DFT results

Calculations on GaAl3In2As4Sb2 [P1] with PBEsol (remark: doubtful: it relaxed to a cell whose proportions differ from the given one's by over 8%) yield a Vickers hardness (empirical estimate) of 4.798 GPa, a longitudinal speed of sound in a polycrystal of 4.594 km/s, a transverse speed of sound in a polycrystal of 2.562 km/s and an elastic Debye temperature of 285.2 K.
Calculations on Ga6AsN5 [P31m] with PBEsol yield a Vickers hardness (empirical estimate) of 13.12 GPa, a longitudinal speed of sound in a polycrystal of 6.671 km/s, a transverse speed of sound in a polycrystal of 3.783 km/s and an elastic Debye temperature of 534.8 K.